Simulation summary

Formula	Space group	Case	Functional	Remark	Result
4H-SiC	-	Ir_{Si}, 4H polytype, charge -1, spin 1, on the hexagonal site of Si, about Cs symmetry, nucleus: C with 3 Si at 1.84 to 1.85 Å and 1 Ir at 2.04 Å, 2.04 Å from the atom with the most spin	DD-PBE0 on HSE06 geometries	the ground state is unsure	A_iso(¹³C) 3.55 MHz; axial component b of the carbon-13 hyperfine tensor (A∥ = a + 2b) 5.41 MHz; ∫(ρ↑ − ρ↓) dV over the atom's Voronoi cell 0.158 electrons
C	Fd-3m	S on C's site next to Si on C's site, charge -1, spin 1/2, about Cs symmetry, nucleus: C with 3 C at 1.50 Å and 1 S at 1.97 Å, with the most spin	r²SCAN on HSE06 geometries	in a test radical the isotropic part was over 25% off the all-electron value	A_iso(¹³C) 219 MHz; axial component b of the carbon-13 hyperfine tensor (A∥ = a + 2b) 40.6 MHz
m-HfO2	-	C_{O}-La_{Hf} complex, charge -2, spin 1/2, on the O site with 4 Hf at a mean 2.20 Å, about C1 symmetry, nucleus: C with 3 Hf at 2.15 to 2.20 Å and 1 La at 2.37 Å, part of the defect and with the most spin	HSE06	-	A_iso(¹³C) 35.7 MHz; axial component b of the carbon-13 hyperfine tensor (A∥ = a + 2b) 59.5 MHz; ∫(ρ↑ − ρ↓) dV over the atom's Voronoi cell 0.711 electrons; PAW-sphere s spin population of the atom 0.017 electrons; l = 1 component of the spin population in the atom's PAW sphere 0.344 electrons
α-Al2O3	-	C_{O}-Y_{Al} complex, charge 0, spin 1, about C1 symmetry, nucleus: C with 3 Al at 1.93 to 2.10 Å and 1 Y at 2.35 Å, part of the defect and with the most spin	HSE06	-	A_iso(¹³C) 28.6 MHz; axial component b of the carbon-13 hyperfine tensor (A∥ = a + 2b) -35.0 MHz; ∫(ρ↑ − ρ↓) dV over the atom's Voronoi cell 1.478 electrons; PAW-sphere s spin population of the atom 0.035 electrons; l = 1 component of the spin population in the atom's PAW sphere 0.764 electrons